When O-deficient site (V_O) with added F close to the a-La<sub>2</sub>O<sub>3</sub>/a-SiO<sub>2</sub> interface (1.8 Å from interface 1 on the amorphous La<sub>2</sub>O<sub>3</sub> side) is calculated with HSE06 hybrid DFT (remark: one site in one model; includes a wider rearrangement of the stack; involves a charge at which the stack's own anions bond to each other; an unsure charge correction; this method missed its lab check), the ε(+3/+1) − E<sub>VBM</sub>, a-La<sub>2</sub>O<sub>3</sub> is 1.44 eV.